Simulation summary

Formula	Space group	System	Theory	Remark	Result	lab value
GaAl4As4Sb	Imm2	-	PBEsol	-	mean electron mass 0.13 m_e	-
AgZn2GaSe4	I-42m	-2.4% uniaxial strain along [110]	r2SCAN+D4	-	energy relative to the unstrained cell 2.915 meV/atom; uniaxial stress, positive in tension -1.654 GPa	-
ScPd2Sb	I4/mmm	-	PET-MAD-S 1.6 (machine-learned potential)	-	lowest optical phonon at the zone centre (negative if imaginary) 101.5 cm⁻¹	-
CoAuIn3	P3m1	at 6 GPa	r2SCAN	-	density of states within about 0.2 eV of the Fermi level 0.298 states/eV per atom; Drude plasma energy (mean over directions) 4.382 eV; Drude plasma energy (in the basal plane) 4.823 eV; Drude plasma energy (along c) 3.329 eV; resistivity times mean free path, ρλ (mean over directions) 18.76 10⁻¹⁶ Ω m²; resistivity times mean free path, ρλ (in the basal plane) 15.66 10⁻¹⁶ Ω m²	-
Zn4NiAu	P4/mmm	-	MACE-MPA-0 (machine-learned potential)	-	volume 14.2 Å³/atom	-
MgAl2HfO6	R3	-	r2SCAN	doubtful	hole mass (harmonic mean over directions) 1.141 m_e	-
LaNiN	P4_2/mmc	-	optB88-vdW	-	density of states within about 0.2 eV of the Fermi level 0.481 states/eV per atom	-
K2TlVSe4	I-42m	-	PBEsol	-	elastic constant C11 37.48 GPa; elastic constant C12 7.89 GPa; elastic constant C13 7.76 GPa; elastic constant C33 59.03 GPa; elastic constant C44 0.17 GPa	-
Ni2AlSi2	P-3m1	-	r2SCAN	-	lattice constant a 3.936 Å; lattice constant c 4.663 Å; density 5.324 g/cm³; mean distance to the nearest neighbour 2.280 Å	-
LiTlC	F-43m	-	PBEsol	-	lowest optical phonon at the zone centre (negative if imaginary) 318.3 cm⁻¹	-
CaPb4Se3S2	Cm	-	PBEsol	-	shear modulus (Hill average) 30.30 GPa; Young's modulus (Hill average) 76.96 GPa; highest zone-centre vibration of the computed cell 206.6 cm⁻¹; energy of mixing from CaPb4S5 and CaPb4Se5 in the I4/m structure 6.632 meV/atom; Poisson's ratio (Hill average) 0.270; longitudinal speed of sound in a polycrystal 3.644 km/s	-
MgZnGa4O8	R3m	-	r2SCAN	-	lowest optical phonon at the zone centre (negative if imaginary) 134.0 cm⁻¹; mean lattice thermal conductivity at 300 K 19.85 W/(m K); lattice thermal conductivity across the c axis at 300 K 20.11 W/(m K); lattice thermal conductivity along the c axis at 300 K 19.34 W/(m K); mean lattice thermal conductivity at 300 K with a single isotope of each element 20.12 W/(m K)	Zn0.5Mg0.5Ga2O4 (alloy, spinel, Fd-3m): thermal conductivity = 10.34 W/(m K) (single crystal, 298 K)
D022 NbAl3	-	-2.4% biaxial strain parallel to (110), zero out-of-plane strain	SCAN+rVV10	-	calculated band gap 0.00 eV	unstrained NbAl3 (phase not stated): band gap = 0 eV (metallic, no gap)
MgCd2Zn3Te6	Pmm2	-	vdW-DF3-opt1	doubtful: it includes the strain energy of another functional's geometry	energy of formation -0.45 eV/atom	-
YTlTeS	C2/m	-	PBEsol	-	energy of formation -1.26 eV/atom	-
Zr2Al	I4/mcm	-	MACE-MPA-0 (machine-learned potential)	-	volume 20.9 Å³/atom	-